{"formula": "RbIBr", "sg": "C2/m", "xc": "r²SCAN", "remark": "doubtful", "hole mass (harmonic mean over directions) [m_e]": 2.635}
{"formula": "BaAu2Sn", "sg": "R-3m", "xc": "HSE", "volume [Å³/atom]": 28.2}
{"formula": "LiIrS2", "sg": "R-3m", "xc": "BEEF-vdW", "formation energy [eV/atom]": -0.71}
{"formula": "In7Sn2", "sg": "P-31m", "case": "-0.8% biaxial strain in the (11-20) plane", "xc": "r²SCAN", "energy relative to the unstrained cell [meV/atom]": 0.623, "mean in-plane stress, positive in tension [GPa]": -0.543}
{"formula": "Th2N2Se", "sg": "P-3m1", "case": "+1% uniaxial strain along [1-100]", "xc": "r²SCAN", "mean transverse strain [%]": -0.312}
{"formula": "Zr3WSi2", "sg": "Fmm2", "xc": "DFT-LDA", "remark": "doubtful: it includes the strain energy of another functional's geometry", "formation energy [eV/atom]": -0.65}
{"formula": "AlPd3", "sg": "R-3m", "xc": "r2SCAN+rVV10", "volume [Å³/atom]": 14.4}
{"formula": "Cd3ZnTe3S", "sg": "Pmm2", "xc": "HSE", "volume [Å³/atom]": 30.9}
{"formula": "B2NP", "sg": "Pmn2_1", "xc": "GGA-PBEsol", "shear modulus (Hill average) [GPa]": 204.7, "Young's modulus (Hill average) [GPa]": 472.7, "Poisson's ratio (Hill average)": 0.154, "Vickers hardness (empirical estimate) [GPa]": 30.91, "longitudinal speed of sound in a polycrystal [km/s]": 12.45}
{"formula": "Fe2Co3Mn", "sg": "P4mm", "xc": "r2SCAN+rVV10", "formation energy [eV/atom]": 0.03}
{"formula": "ordered In0.25Ga0.75P0.75Sb0.25", "sg": "Pm", "case": "+6.75% shear strain between [010] and [100]", "xc": "r²SCAN", "lowest optical phonon at the zone centre (negative if imaginary) [cm⁻¹]": 50.72}
{"formula": "ordered Mg0.25Cd0.75", "sg": "I4/mmm", "xc": "r²SCAN", "phonon-limited resistivity at 300 K [μΩ cm]": 6.5}